Formula	System	Functional	Remark	Total electron-impact ionization cross section at 10 eV [Å²]	Total electron-impact ionization cross section at 12 eV [Å²]	Total electron-impact ionization cross section at 15 eV [Å²]	Total electron-impact ionization cross section at 20 eV [Å²]	Total electron-impact ionization cross section at 30 eV [Å²]	Total electron-impact ionization cross section at 50 eV [Å²]
gaseous PH	name: phosphorus monohydride	binary-encounter-Bethe (BEB) theory on Hartree-Fock orbitals with an ωB97M-V threshold	not checked against measurements	0.00731	0.420	1.25	2.36	3.66	4.36